{"compound": "CsRb2IrH6", "space_group": "Fm-3m", "method": "r2SCAN meta-GGA", "electron density-of-states effective mass [m0]": 2.2, "300 K effective density of conduction-band states NC [cm^-3]": 8.3e+19, "CB1–CB2 separation [eV]": 0.00, "energy separation between the two highest valence bands [eV]": 0.00}